Computed values

formula & symmetry & theory & remark & formation energy from the elements [eV atom⁻¹] & experiment \\
\hline
SnSi$_9$C$_2$ & Cm & PBEsol & - & 0.23 & - \\
Hf$_2$TiN$_2$ & R3m & RPBE & doubtful: it includes the strain energy of another functional's geometry & -1.31 & - \\
InAlAsP & R3m & PBEsol & - & -0.32 & - \\
AlB2-type TiB$_2$ & P6/mmm & r2SCAN & - & -1.11 & formation enthalpy -324.1 kJ/mol, or -1.12 eV/atom (hexagonal) \\